{"formula": "RuF5* → RuF4* + F* on Ru(0001) precovered with 5.9 CH3/nm²", "case": "1.02 nm² cell", "xc": "harmonic transition-state theory on optB88-vdW//rev-vdW-DF2", "remark": "the same calculation in rev-vdW-DF2 missed its lab check on clean surfaces' barriers; may be too fast, as any rise to the separated fragments isn't counted", "decadic logarithm of the forward rate coefficient in s⁻¹ at 200 °C": 6.4, "decadic logarithm of the forward rate coefficient in s⁻¹ at 300 °C": 7.6, "decadic logarithm of the forward rate coefficient in s⁻¹ at 400 °C": 8.4, "log10 of the unblocked reaction probability per gas-surface encounter at 300 °C (no blocking by the layer)": 0.0}
{"formula": "reaction Rh(MeCp)(chd)* + O* → Rh(MeCp)* + cyclo[CH(O)CH2CH2CHCHCH]* on Rh(111)", "case": "chd: 1,3-cyclohexadiene", "xc": "harmonic transition-state theory on rev-vdW-DF2", "remark": "this method missed its lab check on barriers; only an estimate, as no saddle converged; further bonds break past the saddle", "log10 of the forward rate constant in s⁻¹ at 200 °C, per site at unit coverages": -7.5, "log10 of the forward rate constant in s⁻¹ at 300 °C, per site at unit coverages": -4.2, "log10 of the forward rate constant in s⁻¹ at 400 °C, per site at unit coverages": -1.9, "log10 of the reverse rate constant in s⁻¹ at 300 °C, per site at unit coverages": -17.5}
{"formula": "reaction Ir(EtCp)(cod)* → Ir(cyclo[CCH2CH2CHCHCH2CH2CH])(EtCp)* + H* on Ir(211) precovered with 5.5 H per nm²", "case": "1.82 nm² cell, cod: 1,5-cyclooctadiene", "xc": "harmonic transition-state theory on r2SCAN+rVV10//rev-vdW-DF2", "remark": "the same calculation in rev-vdW-DF2 missed its lab check on clean surfaces' barriers; an adsorbate's ring lies on the surface, and has nearly left its metal; the barrier may be far too high, as the path may not begin at the reactant's lowest pose; may be too fast, as any rise to the separated fragments isn't counted", "decadic logarithm of the forward rate coefficient in s⁻¹ at 200 °C": 7.1, "decadic logarithm of the forward rate coefficient in s⁻¹ at 300 °C": 8.2, "decadic logarithm of the forward rate coefficient in s⁻¹ at 400 °C": 8.9}